Simulation summary

We ran DFT (r2SCAN) on silver subfluoride (Ag₂F) (under uniaxial strain of +1% in the [1-100] direction) and found that its lowest optical phonon at the zone centre (negative if imaginary) is 79.09 cm⁻¹.

When cubic Rb2GeF6 (Fm-3m) is calculated with DFT (PBEsol), the lowest optical phonon at the zone centre (negative if imaginary) is 51.41 cm⁻¹.

When Mo₂CSi (Pmm2) is calculated with DFT (PBEsol), the lowest optical phonon at the zone centre (negative if imaginary) is 134.1 cm⁻¹, the electron-phonon coupling constant λ is 0.525 and the electrons' mean free path at 300 K is 4.927 nm.

We ran DFT (PBEsol) on AgHgS (Cmcm) and found that its lowest optical phonon at the zone centre (negative if imaginary) is -45.43 cm⁻¹.